Within r2SCAN+rVV10, a dilute In impurity in alpha-SnO (P4/nmm, No. 129) (remark: it replaces Sn) is found to have an enthalpy of dissolution per solute atom at saturation of 0.45 eV and a relaxation volume ΔV_rel of -5.9 Å³ per solute atom.
A dilute Rh impurity in ε-TaN (P-62m, No. 189) was studied in r2SCAN meta-GGA (remark: it replaces Ta), where its enthalpy of dissolution per solute atom at saturation equals 2.70 eV, its relaxation volume ΔV_rel equals -0.2 Å³ per solute atom and its magnetic moment m of the solute equals 0.9 μ_B.
A dilute Bi solute in LaAlGe (I41md) was studied in r2SCAN meta-GGA (remark: it replaces Ge), where its enthalpy of dissolution per solute atom at saturation equals 1.49 eV and its relaxation volume ΔV_rel equals 15.8 Å³ per solute atom.
Within r2SCAN meta-GGA, a dilute As solute in Ir2Si (Pnma) (remark: it replaces Si) is found to have an enthalpy of dissolution per solute atom at saturation of 1.16 eV and a relaxation volume ΔV_rel of 3.2 Å³ per solute atom.
Within r2SCAN meta-GGA, a dilute Mg impurity in Nb4CuSi (P4/mcc, No. 124) (remark: it replaces Nb) is found to have an enthalpy of dissolution per solute atom at saturation of 1.30 eV and a relaxation volume ΔV_rel of 1.2 Å³ per solute atom.
A dilute Ni impurity in Ti3SiN (Cmcm, No. 63) was studied in r2SCAN meta-GGA (remark: it replaces Si), where its enthalpy of dissolution per solute atom at saturation equals 0.41 eV and its relaxation volume ΔV_rel equals -0.6 Å³ per solute atom.
A dilute Cu impurity in Mn3SnN antiperovskite was studied in r2SCAN meta-GGA (remark: it replaces Sn), where its enthalpy of dissolution per solute atom at saturation equals 0.70 eV and its relaxation volume ΔV_rel equals -9.1 Å³ per solute atom.
A dilute Sn solute in Pd8Te (I4/mmm) was studied in r2SCAN meta-GGA (remark: it replaces Te), where its enthalpy of dissolution per solute atom at saturation equals -0.10 eV and its relaxation volume ΔV_rel equals -2.0 Å³ per solute atom.
A dilute Ru solute in NbN (Fm-3m) was studied in r2SCAN meta-GGA (remark: it replaces Nb), where its enthalpy of dissolution per solute atom at saturation equals 2.83 eV and its relaxation volume ΔV_rel equals -1.3 Å³ per solute atom.
A dilute Pt impurity in MnGa4 (Im-3m, No. 229) was studied in r2SCAN meta-GGA (remark: it replaces Ga), where its enthalpy of dissolution per solute atom at saturation equals 1.35 eV and its relaxation volume ΔV_rel equals 3.5 Å³ per solute atom.
A dilute Al solute in SrRuO3 (I4/mcm) was studied in r2SCAN meta-GGA (remark: it replaces Ru), where its enthalpy of dissolution per solute atom at saturation equals 0.12 eV and its relaxation volume ΔV_rel equals -7.0 Å³ per solute atom.
Within r2SCAN meta-GGA, a dilute Si impurity in Ru2B3 (P6_3/mmc, No. 194) (remark: it replaces B) is found to have an enthalpy of dissolution per solute atom at saturation of 1.48 eV and a relaxation volume ΔV_rel of 8.0 Å³ per solute atom.